Simulation summary

## amorphous In-Zn oxide (In:Zn = 2:1), In atom (bonded to 5 O; 3.86 Å from the defect) at an O vacancy (charge +2; the missing O was bonded to 4 In; nearest metals In at 2.4 Å, In at 2.5 Å, In at 2.5 Å, In at 2.7 Å and Zn at 3.5 Å)
DFT-r2SCAN results
remark: not checked against measurements; a learned potential made the glass; without the cell's charged background, about 0.2 eV higher per unit of positive charge; with the core hole its sign may differ
initial-state contribution to the In 1s binding energy shift from the average over In atoms in the defect-free film: 0.01 eV
initial-state contribution to the In 1s binding energy shift, referenced to the same atom with no defect present: -0.04 eV